B2C2La (#127); r2SCAN+rVV10; compression modulus 172 GPa